Simulation summary

rev-vdW-DF2 gives the elementary step RuCl2* + H* → RuCl* + HCl* on Al/Ru-terminated RuAl(110) (remark: this method missed its lab check; the barrier may be too low, as DFT didn't follow the whole path; the saddle is mainly another motion than the bond's breaking) an activation energy relative to the separately adsorbed reactants of 2.08 eV.
DD-PBE0 on HSE06 geometries gives a nearest-neighbor Lu_Hf–Nb_Hf pair in baddeleyite-type hafnia (charge +1, spin 1/2, about C1 symmetry, nucleus: Nb with 7 O at 1.89 to 2.25 Å, part of the defect, 3.7 Å from the atom with the most spin) (remark: not checked against measurements; the sign means little, as η is near 1) a ⁹³Nb quadrupolar coupling constant (CQ) of -67.5 MHz.
r2SCAN with a full core hole gives an O atom (neighbours In at 2.04 Å (which has 4 O), In at 2.14 Å (6 O), In at 2.22 Å (6 O)) in a-In-Ga-O (cation ratio In:Ga = 2:1) (defect-free, quenched sample 6, rearranged to a lower form, 1 eV broadening, energy scale calibrated to ZnO's measured peak) (remark: such values missed their lab check; a learned potential made the glass) an oxygen K-edge photoabsorption onset (defined by σ reaching 0.25 Mb) of 530.90 eV, an O K-edge XAS centroid (528–548 eV) of 538.22 eV, an O K-edge NEXAFS peak position (1st of 3) of 532.6 eV, an energy of the 2nd of 3 peaks in the O K-edge XANES of 539.0 eV and an O K-edge photoabsorption peak location (no. 3 of 3) of 544.5 eV.
HISS predicts that the Au_Ga defect in beta-gallium(III) oxide (on the Ga site with 6 O neighbours at a mean 2.00 Å, net spin 1 μB at charge -1 and 0 μB at charge -2) (remark: it has rearranged away from the named sites; the host also self-traps holes; such values missed their lab check) has a vertical emission energy for radiative capture of a hole by the defect in charge state -2 of 2.54 eV.
HSE06 on r2SCAN geometries predicts that S-substituted BP (F-43m, P-site dopant fraction 3.12%, dopant concentration 1.3×10²¹ cm⁻³) (periodic array of neutral dopants, at the undoped r2SCAN lattice, no spin-orbit coupling) (remark: this method missed its lab check) has an EF relative to the VB edge of 2.230 eV, an electron optical effective mass of 0.428 mₑ and a bare plasma frequency ωp of 2.08 eV.
r2SCAN gives an In atom (neighbours O at 2.10, 2.11, 2.14, 2.16, 2.31 and 2.37 Å; nearest metal In at 2.99 Å; 4.02 Å from the defect) at an O vacancy with one H 3.3 Å away (charge 0; as H on metal; the missing O was bonded to 2 In, 1 Ga and 1 Zn; the metals nearest to the vacant site are In at 1.9 Å, In at 2.0 Å, In at 2.6 Å, In at 2.8 Å and Ga at 3.4 Å) in amorphous oxide with a metal composition of In:Ga:Zn = 2:3:1 (remark: a learned potential made the glass; this form is never the stable one in HSE06) a s-projected atomic spin population (PAW sphere) of 0.002 electrons, an atomic p spin population (PAW sphere) of 0.000 electrons and a d-projected spin population within the atomic PAW sphere of 0.000 electrons.
r2SCAN+rVV10 predicts that polar o-ZrO2 with 6.25% of the cations replaced by Er and 1.56% of the O sites left vacant as compensation ((111) film at -2% biaxial strain, one quasi-random Zr30Er2O63 cell, uniform polarization reversal with the polar and spacer layers swapping roles) (remark: this method missed its lab check; real films switch at far lower fields) has an intrinsic coercive field from the maximum slope of the switching path, forward of 8.4 MV/cm and an intrinsic coercive field from max. dE/dP along the path, backward switching of 5.6 MV/cm.
r2SCAN+rVV10//rev-vdW-DF2 predicts that SiH3SiH2 adsorbed on Co/Si-terminated CoSi(100) precovered with 0.6 iPr-dad per nm² (1.56 nm² cell, iPr-dad: 1,4-diisopropyl-1,4-diazabutadiene) (remark: the same calculation in rev-vdW-DF2 missed its lab check on clean surfaces; the slab's lower magnetic state isn't used; the clean surface's cell may differ in width) has a shift in adsorption energy vs. the clean surface (positive if weaker) of -0.18 eV.